We ran PBE+D3(BJ) on ordered Al<sub>1.5</sub>Ga<sub>0.5</sub>O<sub>3</sub> [Cm] (remark: doubtful: it includes the strain energy of another functional's geometry) and found that its mixing energy relative to Ga<sub>2</sub>O<sub>3</sub> and Al<sub>2</sub>O<sub>3</sub> in the C2/m structure is 8.135 meV/atom.